Compound	Space group	Functional	Shear elastic modulus [GPa]	Young's modulus [GPa]
Sr2NiF6	P-3	r2SCAN+U+rVV10	42	110